Sc5Zr4Zn (P4/mmm) by r2SCAN -> scandium 3d occupation number per atom 1.8, occupied Sc 3d band center relative to the Fermi level -1.12 eV, zirconium 4d occupation number per atom 3.3, occupied Zr 4d band center relative to the Fermi level -1.10 eV, zinc 3d occupation number per atom 9.9, occupied Zn 3d band center relative to the Fermi level -7.23 eV
GaInCaBa (F4̄3m, No. 216) by r2SCAN -> barium 5p occupation number per atom 5.9, occupied Ba 5p band center relative to the Fermi level -13.61 eV, indium 5s occupation number per atom 1.6, occupied In 5s band center relative to the Fermi level -5.10 eV, indium 5p occupation number per atom 2.7, occupied In 5p band center relative to the Fermi level -1.20 eV
MnSbO2(PO4) (Pbcn) by r2SCAN+U -> phosphorus 3p occupation number per atom 1.1, occupied P 3p band centre relative to the VBM -6.17 eV, oxygen 2p occupation number per atom 5.1, occupied O 2p band centre relative to the VBM -3.61 eV
Ag₂Ba₄N (I4/mmm, No. 139) by r2SCAN -> barium 5p occupation number per atom 6.0, occupied Ba 5p band center relative to the Fermi level -14.13 eV, silver 4d occupation number per atom 9.9, occupied Ag 4d band center relative to the Fermi level -4.81 eV, nitrogen 2p occupation number per atom 4.8, occupied N 2p band center relative to the Fermi level -1.60 eV
ordered AuI₀.₅Br₀.₅ (P2/c, No. 13) by r2SCAN+rVV10 -> gold 5d occupation number per atom 9.7, occupied Au 5d band centre relative to the VBM -2.88 eV, iodine 5p occupation number per atom 5.1, occupied I 5p band centre relative to the VBM -2.83 eV, bromine 4p occupation number per atom 5.3, occupied Br 4p band centre relative to the VBM -3.28 eV
Re₄Xe₃O₁₀F₁₄ (P1̄, No. 2) by r2SCAN+rVV10 -> fluorine 2p occupation number per atom 5.5, occupied F 2p band centre relative to the VBM -3.76 eV
In₂Ag₂La₃ (C2/m, No. 12) by r2SCAN -> indium 5s occupation number per atom 1.2, occupied In 5s band center relative to the Fermi level -5.32 eV, indium 5p occupation number per atom 2.3, occupied In 5p band center relative to the Fermi level -1.31 eV
Ba₄TeAt₄ (C2/m, No. 12) by r2SCAN+rVV10 -> barium 5p occupation number per atom 5.9, occupied Ba 5p band center relative to the Fermi level -15.21 eV, tellurium 5s occupation number per atom 1.8, occupied Te 5s band center relative to the Fermi level -11.93 eV, tellurium 5p occupation number per atom 5.4, occupied Te 5p band center relative to the Fermi level -3.67 eV